Calculated properties

## GaAl7N8 (Fmm2), neutral Al vacancy (site 2 of 4), 48-atom cell
DFT-LDA results
remark: doubtful: the moment doesn't fit the electron count, so bands are partly filled on this k-mesh
total spin moment ms of the cell: 1.584 μB
maximum spin magnetic moment on a single atom: 0.352 μB

## tetragonal strontium palladium zinc silicide Sr2Pd4ZnSi3 (#115)
DFT (PBEsol) results
enthalpy of formation: -0.74 eV/atom

## trigonal Hf5TiC2N4 (#164), neutral Hf monovacancy (site 1 of 3), 36-atom simulation cell
HISS results
density of states N(E) averaged over approximately EF ± 0.4 eV: 0.166 states/eV per atom

## triclinic ReGe11N12O6 (#1)
PBE0 results
remark: doubtful
calculated largest energy gap near the Fermi level: 2.494 eV

## tetragonal Ti-Mn-Cu compound Ti4MnCu (#123)
DFT (PBEsol) results
density of states N(E) averaged over approximately EF ± 0.4 eV: 1.313 states/eV per atom

## tetragonal Sr-Mg-In compound SrMgIn3 (#119), Ag substituting for In (5-fold site), sublattice concentration 1/15
vdW-DF-C09 results
remark: doubtful: it includes the strain energy of another functional's geometry
energy of substitution: 0.00 eV

## Pd3S2 (R32), (10-11) surface, 8.7 Å film
r2SCAN+SOC results
work function Φ: 4.88 eV

## NiNbGe2 (P4/nmm)
hybrid DFT (HSE06) results
remark: doubtful: it includes the strain energy of another functional's geometry
enthalpy of formation: -0.44 eV/atom